{"formula": "m-zirconium oxide", "case": "defect pair of Al replacing Zr and the H interstitial, charge +1, spin 1/2, about C1 symmetry, nucleus: Al with 6 O at 1.88 to 2.17 Å, part of the defect, 2.95 Å from the atom with the most spin", "xc": "HSE06 hybrid DFT", "remark": "a lower, rearranged state exists; the isotropic part lacks core polarization", "smallest-magnitude principal value of the ²⁷Al hyperfine tensor [MHz]": -0.34, "principal ²⁷Al hyperfine coupling of second-largest magnitude [MHz]": -1.84, "²⁷Al principal hyperfine constant Aii (largest in magnitude) [MHz]": -2.13}
{"formula": "α-aluminium oxide", "case": "defect pair of Ga replacing Al and the H interstitial, charge 0, spin 1/2, about C3 symmetry, nucleus: Al with 6 O at 1.89 to 1.96 Å and 1 H at 1.96 Å, 1.96 Å from the atom with the most spin", "xc": "HSE06 hybrid DFT", "remark": "this charge is never the stable one; the isotropic part lacks core polarization", "smallest-magnitude principal value of the ²⁷Al hyperfine tensor [MHz]": -21.7, "principal ²⁷Al hyperfine coupling of second-largest magnitude [MHz]": -27.7, "²⁷Al principal hyperfine constant Aii (largest in magnitude) [MHz]": -27.7}
{"formula": "aluminium nitride (AlN)", "case": "defect pair of Li replacing Al and S replacing N, charge +2, spin 3/2, about C3v symmetry, nucleus: Al with 3 N at 1.85 to 1.86 Å and 1 S at 2.27 Å, 3.21 Å from the atom with the most spin, mean of 3 alike", "xc": "HSE06 hybrid DFT", "remark": "the ground state is unsure; the isotropic part lacks core polarization", "smallest-magnitude principal value of the ²⁷Al hyperfine tensor [MHz]": -0.06, "principal ²⁷Al hyperfine coupling of second-largest magnitude [MHz]": 0.31, "²⁷Al principal hyperfine constant Aii (largest in magnitude) [MHz]": 1.82}
{"formula": "argutite (germanium oxide)", "case": "defect pair of Al replacing Ge and Ga replacing Ge, charge 0, spin 1, about Cs symmetry, nucleus: Al with 6 O at 1.84 to 2.00 Å, part of the defect, 2.0 Å from the atom with the most spin", "xc": "HSE06 hybrid DFT", "remark": "the isotropic part lacks core polarization", "smallest-magnitude principal value of the ²⁷Al hyperfine tensor [MHz]": -6.34, "principal ²⁷Al hyperfine coupling of second-largest magnitude [MHz]": -7.67, "²⁷Al principal hyperfine constant Aii (largest in magnitude) [MHz]": -8.11}